First-principles data

| compound | system | theory | remark | result |
|---|---|---|---|---|
| aqueous cleavage of the Si-Si bond of SiH2(OH)-SiH2PH2 (a cluster model of phosphorus-doped silicon) by F⁻ | with 3 extra explicit water molecules and 1 M etchant, via an associative route | ωB97M-V/SMD//B3LYP-D4 | this method missed its lab check; the change with temperature is unreliable | Gibbs free energy of activation ΔG‡ at 80 °C for the greatest climb from the reactants or any previously reached minimum 60.5 kJ mol⁻¹; base-10 logarithm of the per-bond Eyring rate in s⁻¹ at 80 °C and an etchant concentration of 1 mol L⁻¹ 3.9 |
| aqueous cleavage of the Ge-S bond of Ge(OH)3-SGeH3 (a cluster model of sulfur-passivated germanium) by H3PO4 | with 3 extra explicit water molecules and 1 M etchant, via an associative route | ωB97M-V/SMD//B3LYP-D4 | this method missed its lab check; the change with temperature is unreliable | Gibbs free energy of activation ΔG‡ at 80 °C for the greatest climb from the reactants or any previously reached minimum 97.9 kJ mol⁻¹; base-10 logarithm of the per-bond Eyring rate in s⁻¹ at 80 °C and an etchant concentration of 1 mol L⁻¹ -1.6; Gibbs free energy of activation ΔG‡ at 160 °C for the greatest climb from the reactants or any previously reached minimum 116.4 kJ mol⁻¹; base-10 logarithm of the per-bond Eyring rate in s⁻¹ at 160 °C and an etchant concentration of 1 mol L⁻¹ -1.1 |
| the aqueous cleavage of the Si-O bond of SiF3-OSiH3 (a cluster model of SiO2) by H2SO4 | 3 further explicit waters, etchant at 1 mol/L, its parts already together, associative path | ωB97M-V/SMD//B3LYP-D4 | this method missed its lab check; the change with temperature is unreliable | Gibbs free energy of activation ΔG‡ at 80 °C for the greatest climb from the reactants or any previously reached minimum 76.2 kJ mol⁻¹; log10 of the pseudo-first-order Eyring rate constant per bond in s⁻¹ at 80 °C and 1 mol/L preassociated etchant 1.6; Gibbs free energy of activation ΔG‡ at 160 °C for the greatest climb from the reactants or any previously reached minimum 91.4 kJ mol⁻¹; log10 of the pseudo-first-order Eyring rate constant per bond in s⁻¹ at 160 °C and 1 mol/L preassociated etchant 1.9 |
| the aqueous cleavage of the Si-O bond of Si(OSiH3)2(SiH3)-OSiH3 (a cluster model of silicon's native oxide) by HF | 3 further explicit waters, etchant at 1 mol/L, associative path | ωB97M-V/SMD//B3LYP-D4 | this method missed its lab check; the change with temperature is unreliable | Gibbs free energy of activation ΔG‡ at 80 °C for the greatest climb from the reactants or any previously reached minimum 69.5 kJ mol⁻¹; base-10 logarithm of the per-bond Eyring rate in s⁻¹ at 80 °C and an etchant concentration of 1 mol L⁻¹ 2.6 |
| HF-mediated Si–Ge bond hydrolysis in SiH2(GeH3)–GeH3 (SiGe cluster model) in water | with 3 extra water molecules treated explicitly, 1 mol L⁻¹ etchant, direct pathway involving no adduct | ωB97M-V/SMD//B3LYP-D4 | this method missed its lab check; the change with temperature is unreliable; ωB97M-V's barriers for Ge and SiGe are far above those from measured etch rates | Gibbs free energy of activation ΔG‡ at 80 °C for the greatest climb from the reactants or any previously reached minimum 134.5 kJ mol⁻¹; base-10 logarithm of the per-bond Eyring rate in s⁻¹ at 80 °C and an etchant concentration of 1 mol L⁻¹ -7.0 |
| aqueous cleavage of the Si-O bond of Si(OH)3-OPO(OH)2 (a cluster model of phosphosilicate glass) by F⁻ | with 3 extra explicit water molecules and 1 M etchant, via an associative route | ωB97M-V/SMD//B3LYP-D4 | this method missed its lab check; the change with temperature is unreliable | Gibbs free energy of activation ΔG‡ at 80 °C for the greatest climb from the reactants or any previously reached minimum 29.0 kJ mol⁻¹; base-10 logarithm of the per-bond Eyring rate in s⁻¹ at 80 °C and an etchant concentration of 1 mol L⁻¹ 8.6 |
| wet-etch step in which the Ge-O bond of the SiGe oxide model Ge(OH)2F-OSiH3 is acid-hydrolyzed with aqueous H3O⁺ | with 3 extra explicit water molecules and 1 M etchant, via an associative route | ωB97M-V/SMD//B3LYP-D4 | this method missed its lab check; the change with temperature is unreliable; probably too high, as the hydronium must stay beside the bond | Gibbs free energy of activation ΔG‡ at 80 °C for the greatest climb from the reactants or any previously reached minimum 64.4 kJ mol⁻¹; base-10 logarithm of the per-bond Eyring rate in s⁻¹ at 80 °C and an etchant concentration of 1 mol L⁻¹ 3.3; Gibbs free energy of activation ΔG‡ at 160 °C for the greatest climb from the reactants or any previously reached minimum 81.6 kJ mol⁻¹; base-10 logarithm of the per-bond Eyring rate in s⁻¹ at 160 °C and an etchant concentration of 1 mol L⁻¹ 3.1 |
| the aqueous cleavage of the Si-Ge bond of Si(OSiH3)2(GeH3)-GeH3 (a cluster model of SiGe under its native oxide) by F⁻ | 3 further explicit waters, etchant at 1 mol/L, associative path | ωB97M-V/SMD//B3LYP-D4 | this method missed its lab check; the change with temperature is unreliable; rough, as its top isn't a saddle; ωB97M-V's barriers for Ge and SiGe are far above those from measured etch rates | Gibbs free energy of activation ΔG‡ at 80 °C for the greatest climb from the reactants or any previously reached minimum 53.8 kJ mol⁻¹; base-10 logarithm of the per-bond Eyring rate in s⁻¹ at 80 °C and an etchant concentration of 1 mol L⁻¹ 4.9 |
| aqueous cleavage of the Si-N bond of Si(OSi(OH)3)(OH)2-NHSiH3 (a cluster model of nitride with silica on it) by OH⁻ | with 3 extra explicit water molecules and 1 M etchant, via an associative route | ωB97M-V/SMD//B3LYP-D4 | this method missed its lab check; the change with temperature is unreliable; ωB97M-V's Si-N barriers are far below those from measured etch rates | Gibbs free energy of activation ΔG‡ at 80 °C for the greatest climb from the reactants or any previously reached minimum 62.0 kJ mol⁻¹; base-10 logarithm of the per-bond Eyring rate in s⁻¹ at 80 °C and an etchant concentration of 1 mol L⁻¹ 3.7 |
| acid hydrolysis of the Sn–O bond in the SnO2 cluster model Sn(OH)3-OSn(OH)3 by aqueous H3O⁺ | 6 extra explicit H2O, [etchant] = 1 M, hydrolysis pathway | ωB97M-V/SMD//B3LYP-D4 | this method missed its lab check; the change with temperature is unreliable; the metal has fewer neighbors than in many solids, so may react far more easily than its film; the metal may hold too few waters; ωB97M-V's barriers on metals are below measured ones; forms with a further bridge, which can be much lower, were left out | Gibbs free energy of activation ΔG‡ at 80 °C for the greatest climb from the reactants or any previously reached minimum 42.7 kJ mol⁻¹; base-10 logarithm of the per-bond Eyring rate in s⁻¹ at 80 °C and an etchant concentration of 1 mol L⁻¹ 6.5; Gibbs free energy of activation ΔG‡ at 160 °C for the greatest climb from the reactants or any previously reached minimum 43.0 kJ mol⁻¹; base-10 logarithm of the per-bond Eyring rate in s⁻¹ at 160 °C and an etchant concentration of 1 mol L⁻¹ 7.8 |
| aqueous cleavage of the Si-O bond of SiF2-O in the ring SiF2O(SiH2O)3 (a cluster model of SiO2) by acid hydrolysis with H3O⁺ | with 3 extra explicit water molecules and 1 M etchant, via an associative route | ωB97M-V/SMD//B3LYP-D4 | this method missed its lab check; the change with temperature is unreliable; probably too high, as the hydronium must stay beside the bond | Gibbs free energy of activation ΔG‡ at 80 °C for the greatest climb from the reactants or any previously reached minimum 93.3 kJ mol⁻¹; base-10 logarithm of the per-bond Eyring rate in s⁻¹ at 80 °C and an etchant concentration of 1 mol L⁻¹ -0.9; Gibbs free energy of activation ΔG‡ at 160 °C for the greatest climb from the reactants or any previously reached minimum 112.0 kJ mol⁻¹; base-10 logarithm of the per-bond Eyring rate in s⁻¹ at 160 °C and an etchant concentration of 1 mol L⁻¹ -0.5 |
| breaking of the Ge-O bond in a cluster model of GeO2, Ge(OH)F2-OGe(OH)3, by HF with H3O⁺ participation in the aqueous phase | extra explicit H2O: 3, etchant: 1 mol/L, preassociated, mechanism: associative | ωB97M-V/SMD//B3LYP-D4 | this method missed its lab check; the change with temperature is unreliable | Gibbs energy of activation at 80 °C taken as the largest increase from the reactants or any preceding minimum on or off the reaction path 43.6 kJ mol⁻¹; log10 of the pseudo-first-order Eyring rate constant per bond in s⁻¹ at 80 °C and 1 mol/L preassociated etchant 6.4 |
| the aqueous cleavage of the Zn-O bond of Zn(OH)(H2O)2-OIn(OH)2(H2O) (a cluster model of an oxide of In, Ga, Zn or Sn, such as IGZO or ITO) by OH⁻ | 3 further explicit waters, etchant at 1 mol/L, hydrolysis | ωB97M-V/SMD//B3LYP-D4 | this method missed its lab check; the change with temperature is unreliable; the metal has fewer neighbors than in many solids, so may react far more easily than its film; the metal may hold too few waters; ωB97M-V's barriers on metals are below measured ones; forms with a further bridge, which can be much lower, were left out | Gibbs free energy of activation ΔG‡ at 80 °C for the greatest climb from the reactants or any previously reached minimum 48.1 kJ mol⁻¹; base-10 logarithm of the per-bond Eyring rate in s⁻¹ at 80 °C and an etchant concentration of 1 mol L⁻¹ 5.7 |
| Si–N bond cleavage by HF together with H3O⁺ in the silicon nitride cluster model Si(NHSiH3)2F-NHSiH3 in aqueous solution | extra explicit H2O: 3, etchant: 1 mol/L, preassociated, mechanism: associative | ωB97M-V/SMD//B3LYP-D4 | this method missed its lab check; the change with temperature is unreliable; ωB97M-V's Si-N barriers are far below those from measured etch rates | Gibbs free energy of activation ΔG‡ at 80 °C for the greatest climb from the reactants or any previously reached minimum 39.7 kJ mol⁻¹; log10 of the pseudo-first-order Eyring rate constant per bond in s⁻¹ at 80 °C and 1 mol/L preassociated etchant 7.0 |
| aqueous cleavage of the Zn-O bond of Zn(OH)(H2O)2-OZn(OH)(H2O)2 (a cluster model of an oxide of In, Ga, Zn or Sn, such as IGZO or ITO) by Cl⁻ | 3 additional explicit H₂O, etchant at 1 mol L⁻¹, path starting with binding of the new group at the metal center | ωB97M-V/SMD//B3LYP-D4 | this method missed its lab check; the change with temperature is unreliable; the metal has fewer neighbors than in many solids, so may react far more easily than its film; the metal may hold too few waters; ωB97M-V's barriers on metals are below measured ones; forms with a further bridge, which can be much lower, were left out | Gibbs free energy of activation ΔG‡ at 80 °C for the greatest climb from the reactants or any previously reached minimum 37.4 kJ mol⁻¹; base-10 logarithm of the per-bond Eyring rate in s⁻¹ at 80 °C and an etchant concentration of 1 mol L⁻¹ 7.3 |
| the aqueous cleavage of the Si-N bond of Si(NH2)3-N(SiH3)2 (a cluster model of silicon nitride) by OH⁻ | 3 further explicit waters, etchant at 1 mol/L, associative path | ωB97M-V/SMD//B3LYP-D4 | this method missed its lab check; the change with temperature is unreliable; ωB97M-V's Si-N barriers are far below those from measured etch rates | Gibbs free energy of activation ΔG‡ at 80 °C for the greatest climb from the reactants or any previously reached minimum 71.9 kJ mol⁻¹; base-10 logarithm of the per-bond Eyring rate in s⁻¹ at 80 °C and an etchant concentration of 1 mol L⁻¹ 2.2 |
| attack of OH⁻ on Si(OH)3-OTi(OH)3 (a cluster representing titanium silicate) that breaks the Si–O bond in water | with 3 extra explicit water molecules and 1 M etchant, via an associative route | ωB97M-V/SMD//B3LYP-D4 | this method missed its lab check; the change with temperature is unreliable; the metal has fewer neighbors than in many solids, so may react far more easily than its film; the metal may hold too few waters; forms with a further bridge, which can be much lower, were left out | Gibbs free energy of activation ΔG‡ at 80 °C for the greatest climb from the reactants or any previously reached minimum 82.9 kJ mol⁻¹; base-10 logarithm of the per-bond Eyring rate in s⁻¹ at 80 °C and an etchant concentration of 1 mol L⁻¹ 0.6 |
| aqueous Si–N bond cleavage by HF at a Si(OH)-NH corner site of the Si4(NH)6 cage model of silicon nitride (other corners H-terminated) | with 3 extra explicit water molecules and 1 M etchant, via an associative route | ωB97M-V/SMD//B3LYP-D4 | this method missed its lab check; the change with temperature is unreliable; ωB97M-V's Si-N barriers are far below those from measured etch rates | Gibbs free energy of activation ΔG‡ at 80 °C for the greatest climb from the reactants or any previously reached minimum 21.7 kJ mol⁻¹; base-10 logarithm of the per-bond Eyring rate in s⁻¹ at 80 °C and an etchant concentration of 1 mol L⁻¹ 9.7 |
| reaction of H2O2 with SiH(OH)-Si in aqueous solution (Si-Si bond oxidation, (100)-like edge of a Si10 cage cluster capped with H) | 3 additional explicit water molecules, 1 M etchant, stepwise oxidation | ωB97M-V/SMD//B3LYP-D4 | this method missed its lab check; the change with temperature is unreliable | Gibbs free energy of activation ΔG‡ at 80 °C for the greatest climb from the reactants or any previously reached minimum 95.4 kJ mol⁻¹; base-10 logarithm of the per-bond Eyring rate in s⁻¹ at 80 °C and an etchant concentration of 1 mol L⁻¹ -1.2 |
| reaction of the OH⁻ anion with Ge(SiH3)F2–SiH3 (model compound for SiGe) that cleaves the Ge–Si linkage in water | with 3 extra explicit water molecules and 1 M etchant, via an associative route | ωB97M-V/SMD//B3LYP-D4 | this method missed its lab check; the change with temperature is unreliable; ωB97M-V's barriers for Ge and SiGe are far above those from measured etch rates | Gibbs free energy of activation ΔG‡ at 80 °C for the greatest climb from the reactants or any previously reached minimum 118.6 kJ mol⁻¹; base-10 logarithm of the per-bond Eyring rate in s⁻¹ at 80 °C and an etchant concentration of 1 mol L⁻¹ -4.7 |
| aqueous cleavage of the Si-H bond of SiH-H on an edge of a ten-atom cage cut from silicon and capped with H, as on a (100) face (a cluster model of silicon) by HF | with 3 extra explicit water molecules and 1 M etchant, via an associative route | ωB97M-V/SMD//B3LYP-D4 | this method missed its lab check; the change with temperature is unreliable | Gibbs free energy of activation ΔG‡ at 80 °C for the greatest climb from the reactants or any previously reached minimum 89.3 kJ mol⁻¹; base-10 logarithm of the per-bond Eyring rate in s⁻¹ at 80 °C and an etchant concentration of 1 mol L⁻¹ -0.3 |
| F⁻-mediated splitting of SiH(GeH3)2-GeH3 (SiGe model cluster) at its Si–Ge bond under aqueous conditions | with 3 extra explicit water molecules and 1 M etchant, via an associative route | ωB97M-V/SMD//B3LYP-D4 | this method missed its lab check; the change with temperature is unreliable; ωB97M-V's barriers for Ge and SiGe are far above those from measured etch rates | Gibbs free energy of activation ΔG‡ at 80 °C for the greatest climb from the reactants or any previously reached minimum 103.4 kJ mol⁻¹; base-10 logarithm of the per-bond Eyring rate in s⁻¹ at 80 °C and an etchant concentration of 1 mol L⁻¹ -2.4 |
| neutral aqueous hydrolysis of Si(GeH3)2(OH)–GeH3 (a cluster mimicking SiGe) at the Si–Ge bond | 3 additional explicit water molecules, pure water, associative mechanism | ωB97M-V/SMD//B3LYP-D4 | this method missed its lab check; the change with temperature is unreliable; a lower path may exist; ωB97M-V's barriers for Ge and SiGe are far above those from measured etch rates | Gibbs free energy of activation ΔG‡ at 80 °C for the greatest climb from the reactants or any previously reached minimum 103.6 kJ mol⁻¹; decadic logarithm of the Eyring–Polanyi rate per bond in s⁻¹ at 80 °C in neat water -2.5; Gibbs free energy of activation ΔG‡ at 160 °C for the greatest climb from the reactants or any previously reached minimum 117.4 kJ mol⁻¹; decadic logarithm of the Eyring–Polanyi rate per bond in s⁻¹ at 160 °C in neat water -1.2 |
| reaction Sn(CH3)(OH)2-OSn(OH)2CH3 + HBr (aqueous Sn–O cleavage, tin-oxo resist cluster model) | with 3 extra waters treated explicitly, 1 mol L⁻¹ preassembled etchant, metal first coordinates the incoming group | ωB97M-V/SMD//B3LYP-D4 | this method missed its lab check; the change with temperature is unreliable; rough, as its top isn't a saddle; the metal has fewer neighbors than in many solids, so may react far more easily than its film; the metal may hold too few waters; ωB97M-V's barriers on metals are below measured ones; forms with a further bridge, which can be much lower, were left out | Gibbs free energy of activation ΔG‡ at 80 °C for the greatest climb from the reactants or any previously reached minimum 44.6 kJ mol⁻¹; log10 of the pseudo-first-order Eyring rate constant per bond in s⁻¹ at 80 °C and 1 mol/L preassociated etchant 6.3 |
| P–F bond-breaking reaction between [PH(O)2-F]⁻ and OH⁻ in aqueous medium | with 3 extra water molecules treated explicitly, 1 mol L⁻¹ etchant, direct pathway involving no adduct | ωB97M-V/SMD//B3LYP-D4 | this method missed its lab check; the change with temperature is unreliable; continuum solvation is poor at so high a charge | Gibbs free energy of activation ΔG‡ at 80 °C for the greatest climb from the reactants or any previously reached minimum 91.0 kJ mol⁻¹; base-10 logarithm of the per-bond Eyring rate in s⁻¹ at 80 °C and an etchant concentration of 1 mol L⁻¹ -0.6 |
| H3PO4-induced splitting of the Si–N bond in a water-solvated silicon nitride cluster (Si(NH2)2F-NHSiH3) | with 6 extra explicit water molecules and 1 M etchant, via an associative route | ωB97M-V/SMD//B3LYP-D4 | this method missed its lab check; the change with temperature is unreliable; probably overstates the barrier, as another protonated group would leave first; ωB97M-V's Si-N barriers are far below those from measured etch rates | Gibbs free energy of activation ΔG‡ at 80 °C for the greatest climb from the reactants or any previously reached minimum 31.5 kJ mol⁻¹; base-10 logarithm of the per-bond Eyring rate in s⁻¹ at 80 °C and an etchant concentration of 1 mol L⁻¹ 8.2; Gibbs free energy of activation ΔG‡ at 160 °C for the greatest climb from the reactants or any previously reached minimum 31.1 kJ mol⁻¹; base-10 logarithm of the per-bond Eyring rate in s⁻¹ at 160 °C and an etchant concentration of 1 mol L⁻¹ 9.2 |
| Br2-induced oxidation in water of the In–N linkage in an In(OH)2(H2O)–NH2 cluster representing InN | 3 additional explicit water molecules, 1 M etchant, stepwise oxidation | ωB97M-V/SMD//B3LYP-D4 | this method missed its lab check; the change with temperature is unreliable; rough, as its top isn't a saddle; the metal has fewer neighbors than in many solids, so may react far more easily than its film; the metal may hold too few waters; ωB97M-V's barriers on metals are below measured ones | Gibbs free energy of activation ΔG‡ at 80 °C for the greatest climb from the reactants or any previously reached minimum 77.7 kJ mol⁻¹; base-10 logarithm of the per-bond Eyring rate in s⁻¹ at 80 °C and an etchant concentration of 1 mol L⁻¹ 1.4 |
| the aqueous cleavage of the Si-O bond of SiF-O at a corner of the cube Si8O12, whose other corners bear H (a cluster model of SiO2) by H3PO4 | 3 further explicit waters, etchant at 1 mol/L, associative path | ωB97M-V/SMD//B3LYP-D4 | this method missed its lab check; the change with temperature is unreliable | Gibbs free energy of activation ΔG‡ at 80 °C for the greatest climb from the reactants or any previously reached minimum 90.3 kJ mol⁻¹; base-10 logarithm of the per-bond Eyring rate in s⁻¹ at 80 °C and an etchant concentration of 1 mol L⁻¹ -0.5; Gibbs free energy of activation ΔG‡ at 160 °C for the greatest climb from the reactants or any previously reached minimum 108.6 kJ mol⁻¹; base-10 logarithm of the per-bond Eyring rate in s⁻¹ at 160 °C and an etchant concentration of 1 mol L⁻¹ -0.1 |
| aqueous cleavage of the Si-Si bond of SiF-Si across the dimer of a nine-atom cage cut from Si(100) and capped with H (a cluster model of silicon) by water | +3 explicit H2O, pure H2O, direct, no adduct | ωB97M-V/SMD//B3LYP-D4 | this method missed its lab check; the change with temperature is unreliable; a lower path may exist | Gibbs free energy of activation ΔG‡ at 80 °C for the greatest climb from the reactants or any previously reached minimum 91.5 kJ mol⁻¹; decadic logarithm of the Eyring–Polanyi rate per bond in s⁻¹ at 80 °C in neat water -0.7; Gibbs free energy of activation ΔG‡ at 160 °C for the greatest climb from the reactants or any previously reached minimum 105.6 kJ mol⁻¹; decadic logarithm of the Eyring–Polanyi rate per bond in s⁻¹ at 160 °C in neat water 0.2 |
| scission of the Si-N bond of Si(OH)3-NHSi(OH)3 (a Si3N4 model cluster) by OH⁻ in aqueous solution | with 3 extra explicit water molecules and 1 M etchant, via an associative route | ωB97M-V/SMD//B3LYP-D4 | this method missed its lab check; the change with temperature is unreliable; ωB97M-V's Si-N barriers are far below those from measured etch rates | Gibbs free energy of activation ΔG‡ at 80 °C for the greatest climb from the reactants or any previously reached minimum 48.6 kJ mol⁻¹; base-10 logarithm of the per-bond Eyring rate in s⁻¹ at 80 °C and an etchant concentration of 1 mol L⁻¹ 5.7 |
| the aqueous cleavage of the Si-Cl bond of SiCl(OH)2-Cl by HF | 3 further explicit waters, etchant at 1 mol/L, associative path | ωB97M-V/SMD//B3LYP-D4 | this method missed its lab check; the change with temperature is unreliable | Gibbs free energy of activation ΔG‡ at 80 °C for the greatest climb from the reactants or any previously reached minimum 54.7 kJ mol⁻¹; base-10 logarithm of the per-bond Eyring rate in s⁻¹ at 80 °C and an etchant concentration of 1 mol L⁻¹ 4.8 |
| Ge–O bond cleavage in GeF3-OGe(OH)3 (a cluster model of GeO2) by H3PO4 in aqueous solution | with 3 extra explicit water molecules and 1 M etchant, via an associative route | ωB97M-V/SMD//B3LYP-D4 | this method missed its lab check; the change with temperature is unreliable | Gibbs free energy of activation ΔG‡ at 80 °C for the greatest climb from the reactants or any previously reached minimum 49.2 kJ mol⁻¹; base-10 logarithm of the per-bond Eyring rate in s⁻¹ at 80 °C and an etchant concentration of 1 mol L⁻¹ 5.6; Gibbs free energy of activation ΔG‡ at 160 °C for the greatest climb from the reactants or any previously reached minimum 50.2 kJ mol⁻¹; base-10 logarithm of the per-bond Eyring rate in s⁻¹ at 160 °C and an etchant concentration of 1 mol L⁻¹ 6.9 |